crystal	symmetry	method	result
monoclinic calcium protactinium plutonium nitride (Ca3PaPu2N6)	C2/m	DFT-r2SCAN	number of electrons in occupied 5f states per Pu atom 5.0; EF-referenced center of mass of the occupied Pu 5f partial DOS -1.45 eV; number of electrons in occupied 2p states per N atom 4.1; EF-referenced center of mass of the occupied N 2p partial DOS -2.96 eV
tetragonal Hf-Ti-Ni compound HfTi2Ni9	P4/mmm	DFT-r2SCAN	ωp 2.18 eV; RMS Fermi velocity 3.66 ×10⁵ m/s; ρλ 48.3 ×10⁻¹⁶ Ω m²; ωp,min 1.55 eV; maximum Drude plasma frequency 2.43 eV; ρλ product along the best axis 41.9 ×10⁻¹⁶ Ω m²